M-phase (P21/c) HfO2 (010) film with 6 layers of metal ions and vacuum on both sides, 1 O per face in a 26 Å² surface unit cell, each replaced with 2 Cl
functional: r2SCAN+rVV10
remark: not checked against measurements
average bond length in cation layer 1 from the surface (averaged over both surfaces): 2.132 angstrom
average bond length in cation layer 2 from the surface (averaged over both surfaces): 2.130 angstrom
average bond length in cation layer 3 from the surface (averaged over both surfaces): 2.128 angstrom